Simulation summary

compound; space group; case; measured; theory; remark; result
CSi3O8; #12; -; -; SCAN; -; harmonic average of the effective mass of holes over crystal directions 1.481 m0
CdZnW2O8; #3; -0.8% (100) biaxial strain; -; PBEsol+U; doubtful; harmonic average of the effective mass of holes over crystal directions 1.176 m0
SrCaSn2O6; P4/mmm; -; -; PBE; doubtful; harmonic average of the effective mass of holes over crystal directions 1.035 m0
Al6AsP2Sb3; #8; uniaxially strained by -1.6% along [001]; -; PBE; -; "harmonic average of the effective mass of holes over crystal directions 0.214 m0; E_strain 1.876 meV per atom; uniaxial stress σ (positive in tension) -1.473 GPa"
Al2PSb; #160; -; -; PBE; -; harmonic average of the effective mass of holes over crystal directions 0.222 m0
TaNbO5; #11; -; -; PBE; -; harmonic average of the effective mass of holes over crystal directions 2.446 m0
NaOH (caustic soda); #160; strained +1.5% in shear between [0001] and [11-20]; -; mBJ; doubtful; harmonic average of the effective mass of holes over crystal directions 2.829 m0
Pb2ZrTiO6 (lead zirconate titanate 50/50); #44; -; -; LDA; doubtful: the cell's symmetry or starting geometry may have kept it from a lower structure; harmonic average of the effective mass of holes over crystal directions 0.512 m0
InGa3Al2N6; #156; -; -; PBEsol; -; harmonic average of the effective mass of holes over crystal directions 0.562 m0
WMoS2Se2; #187; uniaxially strained by +1% along [1-100]; -; PBE+D3(BJ); -; "harmonic average of the effective mass of holes over crystal directions 0.731 m0; E_strain 1.087 meV per atom; uniaxial stress σ (positive in tension) 2.019 GPa"
Ga2Al2SiO8; #8; -0.75% (001) biaxial strain; -; PBEsol; -; "harmonic average of the effective mass of holes over crystal directions 3.630 m0; E_strain 1.399 meV per atom; mean in-plane stress (negative in compression) -2.624 GPa"
Ge2SiN4; #6; uniaxially strained by +2% along [010]; -; PW91; doubtful; harmonic average of the effective mass of holes over crystal directions 1.225 m0
pyrite platinum diphosphide; -; +3% equibiaxial strain in (001), other strain components zero; -; r2SCAN; doubtful; harmonic average of the effective mass of holes over crystal directions 0.227 m0
BaPbHf2O6; #123; -2.4% (001) biaxial strain; -; r²SCAN+SOC; -; "harmonic average of the effective mass of holes over crystal directions 0.512 m0; E_strain 21.44 meV per atom; mean in-plane stress (negative in compression) -10.51 GPa"
ZrTiO4 (zirconium titanate); #7; -; -; r2SCAN; doubtful; harmonic average of the effective mass of holes over crystal directions 2.903 m0
Sc2Ga3AlN6; #10; -; -; PBE; doubtful; harmonic average of the effective mass of holes over crystal directions 0.608 m0
GeCrTe3; -; atomically thin sheet, in-plane ε_xx = ε_yy = +1.2%; -; TPSS; -; "harmonic average of the effective mass of holes over crystal directions 0.235 m0; maximum spin magnetic moment on a single atom 3.131 μ_B; E_strain 2.579 meV per atom; mean in-plane stress (σ_xx + σ_yy)/2 (negative in compression) 0.839 N/m"
Hg2Cd2S3Se; #156; -; -; mBJ; -; harmonic average of the effective mass of holes over crystal directions 0.368 m0
HfSi2N4; #9; -3.6% axial strain along [100] at fixed cross-section; -; PBE; -; "harmonic average of the effective mass of holes over crystal directions 1.877 m0; E_strain 14.87 meV per atom; uniaxial stress σ (positive in tension) -12.41 GPa"
InScO3; P63/mmc; on the lattice of InGaO3; -; PBEsol; doubtful; harmonic average of the effective mass of holes over crystal directions 1.314 m0
Al5P2As2Sb; #160; -; -; PBE; -; harmonic average of the effective mass of holes over crystal directions 0.280 m0
MgZnO2; #166; +2% equibiaxial strain in (0001), other strain components zero; -; mBJ; doubtful; harmonic average of the effective mass of holes over crystal directions 1.528 m0
AlSb (aluminium antimonide); #216; +3% (001) biaxial strain; unstrained AlSb (F-43m): hole mass = 0.4 m_e; r2SCAN; -; "harmonic average of the effective mass of holes over crystal directions 0.179 m0; E_strain 13.70 meV per atom; mean in-plane stress (negative in compression) 2.411 GPa"
GeSi3O8; C2/m; +1% biaxial strain in the (001) plane; -; PBE; -; harmonic average of the effective mass of holes over crystal directions 1.323 m0
HgI2 (mercury(II) iodide); -; atomically thin sheet; -; PBE; doubtful; harmonic average of the effective mass of holes over crystal directions 0.927 m0
4H-carborundum; #186; +2% (0001) biaxial strain; unstrained SiC (4H, P63mc): hole mass = 1 m_e (300 K); PBE; -; "harmonic average of the effective mass of holes over crystal directions 0.510 m0; E_strain 14.43 meV per atom; mean in-plane stress (negative in compression) 10.66 GPa"
Pb2TiSnO6; #38; -; -; optB86b-vdW; doubtful; harmonic average of the effective mass of holes over crystal directions 0.648 m0
Al4GaN5; R3m; +1.6% biaxial strain in the (0001) plane; -; PBEsol; -; "harmonic average of the effective mass of holes over crystal directions 0.699 m0; E_strain 7.791 meV per atom; mean in-plane stress (negative in compression) 7.271 GPa"
InGa3S4; #156; -1% (0001) biaxial strain; -; r²SCAN+D3(BJ); -; "harmonic average of the effective mass of holes over crystal directions 0.485 m0; E_strain 2.292 meV per atom; mean in-plane stress (negative in compression) -1.450 GPa"
W3MoO12; #75; -; -; SCAN; doubtful; harmonic average of the effective mass of holes over crystal directions 1.776 m0
BaCa2S3; #164; -; -; PBEsol; -; "harmonic average of the effective mass of holes over crystal directions 0.470 m0; shear modulus (VRH average) 34.20 GPa; E_VRH 85.03 GPa; stiffness matrix element C11 94.92 GPa; stiffness matrix element C12 30.28 GPa"
Al4PAs3; #25; -; -; PBEsol+D3(BJ); doubtful; harmonic average of the effective mass of holes over crystal directions 0.283 m0